Q: What does r2SCAN give for YMgAu₄(112̄) surface (space group C2/m, no. 12) (outermost layer YMgAu₄, subsurface YMgAu₄)?
A: The tensile surface stress averaged over directions is 1.5 N/m.

Task: estimate the r2SCAN result for ThAu₂(0001) surface (space group P6/mmm, no. 191) (outermost layer a half layer of Au, subsurface Th).
Answer: tensile surface stress averaged over directions 1.0 N/m

Q: What does r2SCAN+rVV10 give for AgPb₄O₄Cl(110) surface (space group P4/n, no. 85) (outermost layer Pb, subsurface O)?
A: The tensile surface stress averaged over directions is -0.1 N/m.

Q: What does r2SCAN give for the (110) surface of SrIr4B4 (space group P42/n) (ending in half a plane of Sr over B)?
A: The tensile surface stress averaged over directions is 2.3 N/m.

Q: What does r2SCAN+rVV10 give for Bi-I(011̄2) surface (outermost layer Bi, subsurface Bi)?
A: The tensile surface stress averaged over directions is -0.6 N/m.

Q: What does r2SCAN give for Mn₂VGa(110) surface (space group Fm3̄m, no. 225) (outermost layer Mn₂VGa, subsurface Mn₂VGa)?
A: The tensile surface stress averaged over directions is 0.6 N/m.

Q: What does r2SCAN+rVV10 give for the (0001) surface of BaMg2P2 (space group P-3m1) (ending in Mg over P)?
A: The tensile surface stress averaged over directions is 1.0 N/m.

Task: estimate the r2SCAN result for NaMn(CN)₃(011̄2) surface (space group R3̄, no. 148) (outermost layer Na (out of NaC), subsurface N, C (out of NaC) and N).
Answer: tensile surface stress averaged over directions 0.2 N/m

Task: estimate the r2SCAN result for NiAs-type RhBi(101̄0) surface (space group P6₃/mmc, no. 194) (outermost layer Bi, subsurface 2 Rh).
Answer: tensile surface stress averaged over directions 0.1 N/m

Task: estimate the r2SCAN+rVV10 result for the (001) surface of Sr3Pd2Sb4 (space group C2/m) (ending in Sb over Sr).
Answer: tensile surface stress averaged over directions 0.8 N/m

Task: estimate the r2SCAN result for Ba-I(100) surface (outermost layer Ba, subsurface Ba).
Answer: tensile surface stress averaged over directions 0.4 N/m

Q: What does r2SCAN give for HfVGe(001) surface (space group I4/mmm, no. 139) (outermost layer Hf, subsurface Ge)?
A: The tensile surface stress averaged over directions is -1.9 N/m.

Q: What does r2SCAN+rVV10 give for BiS₂(100) surface (space group P2₁, no. 4) (outermost layer Bi, subsurface S)?
A: The tensile surface stress averaged over directions is 0.3 N/m.

Q: What does r2SCAN give for Nb₃Bi(211) surface (space group Pm3̄n, no. 223) (outermost layer Nb, subsurface NbBi)?
A: The tensile surface stress averaged over directions is 1.7 N/m.

Q: What does r2SCAN+rVV10 give for the (10-11) surface of SrMg2Bi2 (space group P-3m1) (ending in Mg over Bi)?
A: The tensile surface stress averaged over directions is 0.3 N/m.

Q: What does r2SCAN give for the (001) surface of BaCr2As2 (space group I4/mmm) (ending in half a plane of Ba over As)?
A: The tensile surface stress averaged over directions is 0.5 N/m.

Task: estimate the r2SCAN result for GdZnTl(101̄0) surface (space group P6₃/mmc, no. 194) (outermost layer ZnTl, subsurface 2 Gd).
Answer: tensile surface stress averaged over directions 2.2 N/m

Q: What does r2SCAN give for Cu₃SbSe₄(001) surface (space group I4̄2m, no. 121) (outermost layer a half layer of Cu, subsurface 2 Se)?
A: The tensile surface stress averaged over directions is 0.2 N/m.

Q: What does r2SCAN give for A15 Mo₃Pt(110) surface (space group Pm3̄n, no. 223) (outermost layer a half layer of Pt, subsurface Mo)?
A: The tensile surface stress averaged over directions is 2.7 N/m.

Task: estimate the r2SCAN result for the (105) surface of Gd2Au5Al10Si2 (space group I4/mmm) (ending in Gd over Al).
Answer: tensile surface stress averaged over directions 0.6 N/m

Q: What does r2SCAN give for La₂Fe₂Si₂C(001) surface (space group C2/m, no. 12) (outermost layer La, subsurface Si)?
A: The tensile surface stress averaged over directions is 0.9 N/m.

Q: What does r2SCAN give for the (001) surface of Na2Pr4O2Cl9 (space group P21/m) (ending in Cl over 2 Na) (remark: 4f levels left out)?
A: The tensile surface stress averaged over directions is 0.0 N/m.

Task: estimate the r2SCAN result for NiPS(110) surface (space group P2₁3, no. 198) (outermost layer S, subsurface Ni₂PS).
Answer: tensile surface stress averaged over directions 1.2 N/m

Q: What does r2SCAN give for CaAgAu₂Ga₂(011̄2) surface (space group P3̄m1, no. 164) (outermost layer Au, subsurface Ga)?
A: The tensile surface stress averaged over directions is 1.5 N/m.